Calculated properties

Compound & System & Functional & Remark & Lowest-energy charge state over the entire Si$_{0.75}$Ge$_{0.25}$ bandgap [e] \\
\hline
SiO$_2$ on strained Si$_{0.75}$Ge$_{0.25}$(110), lattice-matched in-plane to Si & Si dangling bond (backed by three Si, a centre of the Pb family) with added SH near the interface, 0.8 Å from interface 2 on the Si$_{0.75}$Ge$_{0.25}$ side & HSE06 & one site in one model; shallow levels aren't counted; a lower structure may be missing & 0.00 \\